Calculated properties

DFT (r2SCAN) run on InGaZnO4 with an amorphous structure, Zn atom (bonded to 4 O; 3.56 Å from the defect) at an O vacancy holding two H (charge 0; as two H on metals; the missing O was bonded to 1 In and 2 Ga; nearest metals Ga at 2.0 Å, Ga at 2.0 Å, In at 2.4 Å, Zn at 2.9 Å and Zn at 3.0 Å) (remark: not checked against measurements; a learned potential made the glass; with the core hole its sign may differ) finished: initial-state Zn 1s core-level binding energy shift relative to the Zn average in the defect-free film = 0.21 eV, initial-state zinc 1s core-electron binding energy minus that of the same atom without the defect = 0.12 eV